Calculated properties

At the HSE06 hybrid DFT level, As in place of Si at the interface of TiSi(101) on Si(001) (1.69×10¹⁴ per cm²) (remark: a nearly equal site gives another shift; an idealized interface; the same calculation in r2SCAN failed its lab check) shows an energy change on moving the impurity from the main interface site to a substitutional site in the silicon interior of 0.83 eV, an energy at the substitutional site in the third Si atomic layer relative to the main interface site of 0.38 eV, an energy at the substitutional site in the second Si atomic layer relative to the main interface site of 0.00 eV, a relative energy E_rel at the silicon site in the 1st atomic plane of TiSi (main interface site taken as zero) of 0.09 eV and an E_rel (Si site, TiSi interior, main interface site = 0) of 0.39 eV. At the r2SCAN meta-GGA level, Se substituting for P at the TiN(001)/InP(001) interface (incorporated dose: 1.43x10^14 at/cm2) (remark: a lone dopant may differ; an idealized interface; this method failed its lab check on Si and Ge) shows an E_rel (P site, InP interior, main interface site = 0) of 1.31 eV, an energy for P-site substitution in the seventh InP atomic plane with respect to the main interfacial site of 1.16 eV, an energy on the P site in the third InP atomic layer relative to the main interface site of 0.84 eV and a relative energy E_rel at the phosphorus site in the 1st atomic plane of InP (main interface site taken as zero) of 0.00 eV. According to r2SCAN meta-GGA, CoSi2(110) contact to Si(110) with carbon substituted for silicon at the interface (incorporated dose: 1.59x10^14 at/cm2) (remark: another sort of site lies lower; the contact is strongly strained; a lone dopant may differ; an idealized interface; this method failed its lab check) has an E_rel (Si site, CoSi2 interior, main interface site = 0) of 2.18 eV and an E_rel (Co site, CoSi2 interior, main interface site = 0) of 0.95 eV. At the r2SCAN meta-GGA level, B in place of Ge at the interface of GaAs on Ge(110) (1.46×10¹⁴ per cm²) shows an energy change on moving the impurity from the main interface site to a substitutional site in the germanium interior of -0.04 eV, an energy on the substitutional site in the fourth atomic layer of Ge relative to the main interface site of -0.03 eV, an energy at the substitutional site in the second Ge atomic layer relative to the main interface site of 0.00 eV and a relative energy E_rel on a lattice site in the 1st atomic plane of Ge (main interface site taken as zero) of 0.02 eV. At the HSE06 hybrid DFT level, C in place of Si at the interface of WSi2(110) on Si(001) (1.12×10¹⁴ per cm²) (remark: another sort of site lies lower; an idealized interface; the same calculation in r2SCAN failed its lab check) shows an energy change on moving the impurity from the main interface site to a substitutional site in the silicon interior of 0.75 eV, an energy at the substitutional site in the third Si atomic layer relative to the main interface site of 0.00 eV, an energy of an interstitial at the interface relative to the main interface site of -0.71 eV and an E_rel (Si site, WSi2 interior, main interface site = 0) of 3.12 eV. According to HSE06 hybrid DFT, substitutional Sc on the Ni site at the NiSi2(001)/Si(001) interface (incorporated dose: 1.69x10^14 at/cm2) (remark: another sort of site lies lower; a lone dopant may differ; an idealized interface; the same calculation in r2SCAN failed its lab check) has a ΔE(X_Ni, interface) vs. main interface site of 0.00 eV, an energy of an interstitial at the interface relative to the main interface site of -0.87 eV and an E_rel (Ni site, NiSi2 interior, main interface site = 0) of 1.95 eV. According to r2SCAN meta-GGA, Ga in place of Ge at the interface of NiGe(001) on Ge(001) (1.03×10¹⁴ per cm²) (remark: the contact is strongly strained; an idealized interface; this method failed its lab check) has an E_rel (Ge site, NiGe interior, main interface site = 0) of 0.21 eV. At the r2SCAN meta-GGA level, SiO2/Si(001) rough interface with Ga substituted for Si (incorporated dose: 1.69x10^14 at/cm2) (remark: energies inside the insulator are largely the cost of charging the slab; an idealized interface; this method failed its lab check) shows an E_rel (Si site, SiO2 interior, main interface site = 0) of 5.00 eV.